Computed values

Sr$_{6}$MgAg, slab model of the (100) surface, approximately 9 Å in thickness, {110}-oriented in the parent tetragonal frame, indium in place of the outermost magnesium
functional: DFT-HSE06
remark: doubtful
density of states within about 0.2 eV of the Fermi energy: 1.096 states/eV per atom